HSE06 + spin-orbit coupling run on orthorhombic Ba2CaWN4 (Fddd, orthorhombic), negative charge carriers (e⁻) finished: thermoelectric power (TEP) at 900 K with doping of 1e+18 per cubic centimetre = -720 μV K⁻¹, thermoelectric power (TEP) at 900 K with doping of 1e+19 per cubic centimetre = -522 μV K⁻¹, thermoelectric power (TEP) at 900 K with doping of 1e+20 per cubic centimetre = -325 μV K⁻¹, thermoelectric power (TEP) at 900 K with doping of 1e+21 per cubic centimetre = -135 μV K⁻¹
r²SCAN+rVV10 run on monoclinic Ba6Te5S (C2/m, monoclinic) finished: root-mean-square displacement of Ba along one axis at 0 K = 0.042 angstrom, root-mean-square displacement of Te along one axis at 0 K = 0.042 angstrom, root-mean-square displacement of S along one axis at 0 K = 0.062 angstrom
r²SCAN + spin-orbit coupling run on tetragonal AgCd2GaO4 (I-42m, tetragonal), negative charge carriers (e⁻) (remark: The undoped crystal's own electrons and holes change the coefficient by 10 μV/K or more up to 10¹⁹ per cm³ at 300 K, up to 10¹⁹ at 600 K and up to 10²⁰ at 900 K, and the second set's often at heavier doping and lower temperature too. Those values hang on the overlap, and on giving electrons and holes the same relaxation time. r2SCAN can close a real gap. HSE06 gives these bands a gap of 1.07 eV) finished: thermoelectric power (TEP) at 600 K with doping of 1e+18 per cubic centimetre = -58 μV K⁻¹, thermoelectric power (TEP) at 600 K with doping of 1e+19 per cubic centimetre = -62 μV K⁻¹, thermoelectric power (TEP) at 600 K with doping of 1e+20 per cubic centimetre = -56 μV K⁻¹
r²SCAN run on orthorhombic CuRhSnSe4 (Imma, orthorhombic) finished: root-mean-square displacement of copper atoms along a at 298 K = 0.121 angstrom, root-mean-square displacement of copper atoms along b at 298 K = 0.108 angstrom, rms thermal displacement of Cu atoms parallel to c at 298 K = 0.112 angstrom, root-mean-square displacement of rhodium atoms along a at 298 K = 0.072 angstrom, root-mean-square displacement of rhodium atoms along b at 298 K = 0.069 angstrom, rms thermal displacement of Rh atoms parallel to c at 298 K = 0.069 angstrom
r²SCAN run on christelite (Cu2Zn3(SO4)2(OH)6·4H2O) (remark: without LO-TO splitting) finished: highest phonon wavenumber at q = 0 (without LO–TO splitting) = 3763 1/cm
r²SCAN+rVV10 run on orthorhombic palladium phosphide sulfide (Pbcn, orthorhombic) (remark: without LO-TO splitting) finished: highest phonon wavenumber at q = 0 (without LO–TO splitting) = 483 1/cm
r²SCAN run on tetragonal Ti2CN (P4/mmm, tetragonal), at 300 K finished: median mean free path of heat-carrying phonons = 72 nm, median velocity of the phonons responsible for heat conduction = 5.3 km/s, median heat-carrier lifetime = 14 ps
r²SCAN run on orthorhombic Gd7LuO12 (I212121, orthorhombic) finished: root-mean-square displacement of Gd along one axis at 0 K = 0.030 angstrom, root-mean-square displacement of Lu along one axis at 0 K = 0.029 angstrom, root-mean-square displacement of O along one axis at 0 K = 0.055 angstrom
r²SCAN run on Ba3MoO6 (P21/c) (remark: has imaginary modes) finished: softest phonon mode frequency (negative if unstable) = -37 1/cm, upper limit of the phonon spectrum = 754 1/cm
r²SCAN and r²SCAN+rVV10 run on CsPdCl3 (Ibam) finished: maximum polar-mode LO frequency ωLO = 349 1/cm
r²SCAN + spin-orbit coupling run on monoclinic AgMgGaSe3 (Cm, monoclinic), holes (remark: The undoped crystal's own electrons and holes change the coefficient by 10 μV/K or more up to 10¹⁹ per cm³ at 900 K, and the second set's often at heavier doping and lower temperature too. Those values hang on the gap, and on giving electrons and holes the same relaxation time. r2SCAN usually makes a gap too narrow. HSE06 gives these bands a gap of 1.30 eV) finished: thermoelectric power (TEP) at 300 K with doping of 1e+18 per cubic centimetre = 581 μV K⁻¹, thermoelectric power (TEP) at 300 K with doping of 1e+19 per cubic centimetre = 383 μV K⁻¹, thermoelectric power (TEP) at 300 K with doping of 1e+20 per cubic centimetre = 192 μV K⁻¹, thermoelectric power (TEP) at 300 K with doping of 1e+21 per cubic centimetre = 43 μV K⁻¹
r²SCAN + spin-orbit coupling run on trigonal Hg5SeS4 (P3m1, trigonal), holes (remark: The undoped crystal's own electrons and holes change the coefficient by 10 μV/K or more up to 10¹⁹ per cm³ at 300 K, up to 10²⁰ at 600 K and up to 10²⁰ at 900 K, and the second set's often at heavier doping and lower temperature too. Those values, of which some even have their sign reversed, hang on the overlap, and on giving electrons and holes the same relaxation time. r2SCAN can close a real gap. HSE06 gives these bands a gap of 0.06 eV) finished: thermoelectric power (TEP) at 900 K with doping of 1e+18 per cubic centimetre = -80 μV K⁻¹, thermoelectric power (TEP) at 900 K with doping of 1e+19 per cubic centimetre = -68 μV K⁻¹, thermoelectric power (TEP) at 900 K with doping of 1e+20 per cubic centimetre = 89 μV K⁻¹, thermoelectric power (TEP) at 900 K with doping of 1e+21 per cubic centimetre = 108 μV K⁻¹
r²SCAN run on Zr4AlC2S (P-6m2) finished: energy of the highest-frequency phonon mode = 72 meV
r²SCAN+rVV10 and r²SCAN run on defect stannite zinc indium selenide finished: highest thickness-shear piezoelectric coupling K² = 1.9 %, highest transverse thin-film piezoelectric coefficient e31,f = 0.23 C/m², largest piezoelectric energy harvesting (PEH) figure of merit = 0.59 GPa
r²SCAN run on YPS4 (I41/acd) finished: rms thermal displacement of Y atoms parallel to c at 298 K = 0.092 angstrom, Y RMS displacement ⊥ c at 298 K = 0.102 angstrom, rms thermal displacement of P atoms parallel to c at 298 K = 0.085 angstrom, P RMS displacement ⊥ c at 298 K = 0.096 angstrom, rms thermal displacement of S atoms parallel to c at 298 K = 0.107 angstrom, S RMS displacement ⊥ c at 298 K = 0.114 angstrom
r²SCAN run on SrCaF4 (P4/mmm) finished: root-mean-square displacement of Sr along one axis at 298 K = 0.079 angstrom, root-mean-square displacement of Ca along one axis at 298 K = 0.084 angstrom, root-mean-square displacement of F along one axis at 298 K = 0.099 angstrom